Crystal & Space group & Theory & Result \\
\hline
Mn2 Pt8 Ta1 & C2/m & DFT-r2SCAN & net magnetic moment μ 0.0 μ_B/atom \\
Ce1 La2 Na3 Te6 & C2/m & r2SCAN+rVV10 & minimum cerium–tellurium bond distance d$_{min}$ 3.20 Å; minimum lanthanum–tellurium bond distance d$_{min}$ 3.22 Å; minimum sodium–tellurium bond distance d$_{min}$ 3.25 Å \\
Mg1 Sn3 Sr1 & I$\bar{4}$m2 & DFT-r2SCAN & modulus of rigidity (G) 4.8 GPa; Young's modulus of elasticity 13.9 GPa; Poisson's coefficient ν 0.44; ρ 5.22 g/cm^3; bulk modulus −V(∂P/∂V) 37.7 GPa; universal elastic anisotropy index 2.6 \\
Pd1 Sn2 Sr2 & C2/m & DFT-r2SCAN & reflectivity for light of wavelength 450 nm 46 %; reflectivity for light of wavelength 550 nm 46 %; reflectivity for light of wavelength 633 nm 46 %; reflectivity for light of wavelength 650 nm 45 % \\
Tl2BiGaO4 & Pmn21 & DFT-r2SCAN & r2SCAN gap without SOC 1.78 eV \\
Bi2 Hg1 Sn2 & P4/mbm & r2SCAN+rVV10 & ε$_1$ at 633 nm -21; absorptive part ε$_2$ of the complex permittivity for 633 nm light 41 \\
C1 Hf2 Ni2 Rh4 & I4/mmm & DFT-r2SCAN & Fermi-level DOS projected onto Hf 5d orbitals (per eV per Hf atom) 0.004; Fermi-level DOS projected onto Ni 3d orbitals (per eV per Ni atom) 0.010; Fermi-level DOS projected onto Rh 4d orbitals (per eV per Rh atom) 0.030; Fermi-level DOS projected onto C 2p orbitals (per eV per C atom) 0.016 \\
Mn1 Pd9 Sn2 & P4/mmm & DFT-r2SCAN & magnetization 0.30 T; degree of spin polarisation at the Fermi energy -8 % \\
Ag1 Au1 Bi1 & F$\bar{4}$3m & DFT-r2SCAN & small-sphere absorption in water over the 400–700 nm range 10 μm²/μm³; small-sphere absorption in water over the 700–1350 nm range 11 μm²/μm³ \\
Hf4GeP7 & Pm & DFT-r2SCAN & Fermi-level DOS projected onto Hf 5d orbitals (per eV per Hf atom) 0.15; Fermi-level DOS projected onto Ge 4s orbitals (per eV per Ge atom) 0.035; Fermi-level DOS projected onto Ge 4p orbitals (per eV per Ge atom) 0.071; Fermi-level DOS projected onto P 3p orbitals (per eV per P atom) 0.12 \\
Cs1 F9 Zn3 & P6/mmm & DFT-r2SCAN & dip position in the reflection spectrum 680 nm; R$_{min}$ at the reflectivity dip 27 % \\
C12H18MoS6 & P-1 & r2SCAN+rVV10 & minimum carbon–hydrogen bond distance d$_{min}$ 1.09 Å; shortest C–C bond length 1.38 Å; minimum carbon–sulfur bond distance d$_{min}$ 1.71 Å; minimum molybdenum–sulfur bond distance d$_{min}$ 2.36 Å \\